* BaPt₂Cu in R3m: r²SCAN volume 23 A^3/atom
* MnCr₃(PO₄)₆ in P1: r²SCAN+U effective mass of holes in a direction inclined at 23° to [01−1] 4.9 m_e, mh at 12° to the (001) plane normal 10 m_e, hole eff. mass (4° from a) 19 m_e